With LAK with a full core hole on r²SCAN geometries, we obtain for an O atom (of a hydroxyl; neighbours Ga at 1.95 Å (which has 4 O), In at 2.20 Å (5 O), In at 2.35 Å (6 O); H at 0.990 Å; 0.99 Å from the defect) at interstitial H (charge +1; as a hydroxyl; nearest metals Ga at 2.4 Å, In at 2.5 Å, In at 2.8 Å, In at 2.9 Å and In at 3.0 Å) in amorphous InGaZnO_x (In/Ga/Zn molar ratio 3/2/1) (smeared by 1 eV, energy axis anchored to the peak position measured for ZnO) (remark: such values missed their lab check; a learned potential made the glass) an onset of the O K-edge absorption (where the cross-section reaches 0.25 Mb) of 534.03 eV, a centroid of the O K-edge absorption (over 528 to 548 eV) of 539.60 eV and a peak energy of the O K-edge absorption (the only peak) of 537.1 eV.
With LAK with a full core hole on r²SCAN geometries, we obtain for an O atom (neighbours Zn at 1.98 Å (which has 4 O), Zn at 2.00 Å (4 O), In at 2.15 Å (5 O), In at 2.25 Å (6 O); 2.56 Å from the defect) at an O vacancy (charge 0; the missing O was bonded to 1 In and 2 Zn; nearest metals Zn at 1.6 Å, Zn at 1.6 Å, In at 2.1 Å, Zn at 2.8 Å and In at 3.0 Å) in amorphous InGaZnO_x (In/Ga/Zn molar ratio 1/1/2) (smeared by 1 eV, energy axis anchored to the peak position measured for ZnO) (remark: such values missed their lab check; a learned potential made the glass) an onset of the O K-edge absorption (where the cross-section reaches 0.25 Mb) of 531.35 eV, a centroid of the O K-edge absorption (over 528 to 548 eV) of 538.38 eV, a peak energy of the O K-edge absorption (1st of 2 peaks) of 533.6 eV and a peak energy of the O K-edge absorption (2nd of 2 peaks) of 537.2 eV.
Calculations on the O atom (of those within 4 Å) whose 1s level changes most at an O vacancy (charge +2) in amorphous ternary oxide containing gallium and zinc in a mole ratio of 1 to 1 with LAK with a full core hole on r²SCAN geometries (remark: such values missed their lab check; a learned potential made the glass; most sites include a lasting rearrangement of the glass) yield an onset of the O K-edge absorption (where the cross-section reaches 0.25 Mb, with 1 eV broadening, calibrated to ZnO's measured peak, mean over the 5 sites where it's bonded to 3 Ga) of 532.52 eV, an onset of the O K-edge absorption (where the cross-section reaches 0.25 Mb, with 1 eV broadening, calibrated to ZnO's measured peak, mean over the 5 sites where it's bonded to 3 Ga and 1 Zn) of 533.14 eV, an onset of the O K-edge absorption (where the cross-section reaches 0.25 Mb, with 1 eV broadening, calibrated to ZnO's measured peak, mean over the 7 sites where it's bonded to 1 Ga and 2 Zn) of 531.76 eV, a centroid of the O K-edge absorption (over 528 to 548 eV, with 1 eV broadening, calibrated to ZnO's measured peak, mean over 36 sites) of 538.59 eV, a centroid of the O K-edge absorption (over 528 to 548 eV, with 1 eV broadening, calibrated to ZnO's measured peak, lowest of 36 sites) of 538.24 eV and a centroid of the O K-edge absorption (over 528 to 548 eV, with 1 eV broadening, calibrated to ZnO's measured peak, highest of 36 sites) of 538.98 eV.
With r²SCAN with half a core hole, we obtain for an O atom (neighbours Zn at 1.95 Å (which has 4 O), Zn at 1.96 Å (4 O), In at 2.09 Å (5 O), Zn at 2.14 Å (4 O)) in amorphous ternary oxide containing indium and zinc in a mole ratio of 1 to 2 (defect-free, melt-quenched sample 7, broadened by 1 eV, energy scale aligned to the experimental peak of ZnO) (remark: such values missed their lab check; a learned potential made the glass) an onset of the O K-edge absorption (where the cross-section reaches 0.25 Mb) of 531.68 eV, a centroid of the O K-edge absorption (over 528 to 548 eV) of 538.69 eV, a peak energy of the O K-edge absorption (1st of 2 peaks) of 535.2 eV and a peak energy of the O K-edge absorption (2nd of 2 peaks) of 538.7 eV.
Calculations on an O atom (neighbours In at 2.08 Å (which has 6 O), In at 2.10 Å (5 O), In at 2.14 Å (5 O); 2.88 Å from the defect) at an O vacancy (charge 0; the missing O was bonded to 3 In; nearest metals In at 1.6 Å, In at 2.0 Å, In at 2.3 Å, In at 3.6 Å and In at 3.6 Å) in amorphous In-Zn oxide (In:Zn = 2:1) (1 eV broadening, energy scale calibrated to ZnO's measured peak) with r²SCAN with a full core hole (remark: such values missed their lab check; a learned potential made the glass; it may ionize in a larger cell) yield an onset of the O K-edge absorption (where the cross-section reaches 0.25 Mb) of 530.90 eV, a centroid of the O K-edge absorption (over 528 to 548 eV) of 538.14 eV, a peak energy of the O K-edge absorption (1st of 4 peaks) of 532.4 eV, a peak energy of the O K-edge absorption (2nd of 4 peaks) of 536.2 eV, a peak energy of the O K-edge absorption (3rd of 4 peaks) of 539.1 eV and a peak energy of the O K-edge absorption (4th of 4 peaks) of 542.4 eV.
With r²SCAN with a full core hole, we obtain for an O atom (neighbours Ga at 1.91 Å (which has 5 O), In at 2.05 Å (5 O), In at 2.05 Å (5 O)) in amorphous InGaZnO_x (In/Ga/Zn molar ratio 2/3/1) (defect-free, melt-quenched sample 4, broadened by 1 eV, energy scale aligned to the experimental peak of ZnO) (remark: such values missed their lab check; a learned potential made the glass) an onset of the O K-edge absorption (where the cross-section reaches 0.25 Mb) of 531.67 eV, a centroid of the O K-edge absorption (over 528 to 548 eV) of 538.58 eV, a peak energy of the O K-edge absorption (1st of 3 peaks) of 533.4 eV, a peak energy of the O K-edge absorption (2nd of 3 peaks) of 538.9 eV and a peak energy of the O K-edge absorption (3rd of 3 peaks) of 546.4 eV.
Calculations on an O atom (neighbours Ga at 1.86 Å (which has 3 O), In at 2.12 Å (5 O), In at 2.19 Å (5 O); 3.13 Å from the defect) at an O vacancy (charge 0; the missing O was bonded to 1 In, 1 Ga and 2 Zn; nearest metals Ga at 1.5 Å, In at 1.9 Å, Zn at 2.4 Å, Zn at 2.5 Å and Zn at 3.6 Å) in low-density a-InGaZnO₄ model with ρ = 5.24 g·cm⁻³ (smeared by 1 eV, energy axis anchored to the peak position measured for ZnO) with r²SCAN with a full core hole (remark: such values missed their lab check; a learned potential made the glass) yield an onset of the O K-edge absorption (where the cross-section reaches 0.25 Mb) of 531.17 eV, a centroid of the O K-edge absorption (over 528 to 548 eV) of 538.18 eV, a peak energy of the O K-edge absorption (1st of 3 peaks) of 533.8 eV, a peak energy of the O K-edge absorption (2nd of 3 peaks) of 535.8 eV and a peak energy of the O K-edge absorption (3rd of 3 peaks) of 541.1 eV.
Calculations on a random O atom in amorphous In-Zn oxide (In:Zn = 1:3) (defect-free) with r²SCAN with half a core hole (remark: such values missed their lab check; a learned potential made the glass) yield an onset of the O K-edge absorption (where the cross-section reaches 0.25 Mb, with 1 eV broadening, calibrated to ZnO's measured peak, mean over 56 sites) of 531.67 eV, an onset of the O K-edge absorption (where the cross-section reaches 0.25 Mb, with 1 eV broadening, calibrated to ZnO's measured peak, lowest of 56 sites) of 530.70 eV, an onset of the O K-edge absorption (where the cross-section reaches 0.25 Mb, with 1 eV broadening, calibrated to ZnO's measured peak, highest of 56 sites) of 532.62 eV, a scatter (1σ) of the onset of the O K-edge absorption (over 56 sites) of 0.37 eV, an onset of the O K-edge absorption (where the cross-section reaches 0.25 Mb, with 1 eV broadening, calibrated to ZnO's measured peak, mean over the 13 sites where it's bonded to 2 In and 2 Zn) of 531.54 eV and an onset of the O K-edge absorption (where the cross-section reaches 0.25 Mb, with 1 eV broadening, calibrated to ZnO's measured peak, mean over the 4 sites where it's bonded to 3 In and 1 Zn) of 531.45 eV.
Calculations on an O atom (neighbours Ga at 1.85 Å (which has 4 O), Ga at 1.86 Å (4 O), In at 2.11 Å (5 O)) in amorphous ternary oxide containing indium and gallium in a mole ratio of 1 to 2 (defect-free, melt-quenched sample 8, broadened by 1 eV, energy scale aligned to the experimental peak of ZnO) with r²SCAN with half a core hole (remark: such values missed their lab check; a learned potential made the glass) yield an onset of the O K-edge absorption (where the cross-section reaches 0.25 Mb) of 532.79 eV, a centroid of the O K-edge absorption (over 528 to 548 eV) of 539.11 eV, a peak energy of the O K-edge absorption (1st of 4 peaks) of 534.8 eV, a peak energy of the O K-edge absorption (2nd of 4 peaks) of 537.3 eV, a peak energy of the O K-edge absorption (3rd of 4 peaks) of 542.2 eV and a peak energy of the O K-edge absorption (4th of 4 peaks) of 546.6 eV.
Calculations on an O atom (neighbours Zn at 1.87 Å (which has 3 O), Zn at 1.98 Å (4 O), Zn at 2.04 Å (4 O), Zn at 2.07 Å (5 O); 2.93 Å from the defect) at an O vacancy (charge +2; the missing O was bonded to 2 Ga and 1 Zn; nearest metals Ga at 1.4 Å, Zn at 2.2 Å, Ga at 2.5 Å, Zn at 2.7 Å and Zn at 2.8 Å) in amorphous InGaZnO_x (In/Ga/Zn molar ratio 2/1/3) (smeared by 1 eV, energy axis anchored to the peak position measured for ZnO) with r²SCAN with a full core hole (remark: such values missed their lab check; a learned potential made the glass; includes a lasting rearrangement of the glass) yield an onset of the O K-edge absorption (where the cross-section reaches 0.25 Mb) of 532.12 eV, a centroid of the O K-edge absorption (over 528 to 548 eV) of 538.64 eV, a peak energy of the O K-edge absorption (1st of 3 peaks) of 533.6 eV, a peak energy of the O K-edge absorption (2nd of 3 peaks) of 535.9 eV and a peak energy of the O K-edge absorption (3rd of 3 peaks) of 543.4 eV.
Calculations on an O atom (neighbours Ga at 1.77 Å (which has 4 O), Zn at 1.86 Å (4 O), Ga at 1.88 Å (4 O)) in amorphous Ga-Zn oxide (Ga:Zn = 5:1) (defect-free, quenched sample 2, 1 eV broadening, energy scale calibrated to ZnO's measured peak) with r²SCAN with half a core hole (remark: such values missed their lab check; a learned potential made the glass) yield an onset of the O K-edge absorption (where the cross-section reaches 0.25 Mb) of 533.17 eV, a centroid of the O K-edge absorption (over 528 to 548 eV) of 539.51 eV, a peak energy of the O K-edge absorption (1st of 2 peaks) of 536.5 eV and a peak energy of the O K-edge absorption (2nd of 2 peaks) of 544.0 eV.
With LAK with a full core hole on r²SCAN geometries, we obtain for an O atom (neighbours In at 2.10 Å (which has 5 O), In at 2.14 Å (6 O), In at 2.19 Å (6 O), In at 2.23 Å (6 O)) in amorphous InGaZnO_x (In/Ga/Zn molar ratio 1/2/1) (defect-free, melt-quenched sample 5, broadened by 1 eV, energy scale aligned to the experimental peak of ZnO) (remark: such values missed their lab check; a learned potential made the glass) an onset of the O K-edge absorption (where the cross-section reaches 0.25 Mb) of 531.77 eV, a centroid of the O K-edge absorption (over 528 to 548 eV) of 538.19 eV, a peak energy of the O K-edge absorption (1st of 3 peaks) of 533.9 eV, a peak energy of the O K-edge absorption (2nd of 3 peaks) of 537.0 eV and a peak energy of the O K-edge absorption (3rd of 3 peaks) of 539.5 eV.
Calculations on an O atom (neighbours Ga at 1.86 Å (which has 4 O), Ga at 1.87 Å (4 O), Ga at 2.13 Å (5 O)) in amorphous ternary oxide containing indium and gallium in a mole ratio of 1 to 5 (defect-free, melt-quenched sample 3, broadened by 1 eV, energy scale aligned to the experimental peak of ZnO) with r²SCAN with a full core hole (remark: such values missed their lab check; a learned potential made the glass) yield an onset of the O K-edge absorption (where the cross-section reaches 0.25 Mb) of 532.36 eV, a centroid of the O K-edge absorption (over 528 to 548 eV) of 538.72 eV, a peak energy of the O K-edge absorption (1st of 4 peaks) of 534.4 eV, a peak energy of the O K-edge absorption (2nd of 4 peaks) of 537.0 eV, a peak energy of the O K-edge absorption (3rd of 4 peaks) of 538.5 eV and a peak energy of the O K-edge absorption (4th of 4 peaks) of 540.1 eV.
With LAK with a full core hole on r²SCAN geometries, we obtain for an O atom (neighbours In at 2.06 Å (which has 5 O), In at 2.08 Å (5 O), In at 2.08 Å (5 O); 2.52 Å from the defect) at an O vacancy (charge +2; the missing O was bonded to 4 In; nearest metals In at 2.4 Å, In at 2.4 Å, In at 2.4 Å, In at 2.5 Å and In at 3.1 Å) in In₂O₃ in the amorphous phase (smeared by 1 eV, energy axis anchored to the peak position measured for ZnO) (remark: such values missed their lab check; a learned potential made the glass) an onset of the O K-edge absorption (where the cross-section reaches 0.25 Mb) of 531.17 eV, a centroid of the O K-edge absorption (over 528 to 548 eV) of 538.66 eV, a peak energy of the O K-edge absorption (1st of 5 peaks) of 532.9 eV, a peak energy of the O K-edge absorption (2nd of 5 peaks) of 536.1 eV, a peak energy of the O K-edge absorption (3rd of 5 peaks) of 537.8 eV and a peak energy of the O K-edge absorption (4th of 5 peaks) of 540.9 eV.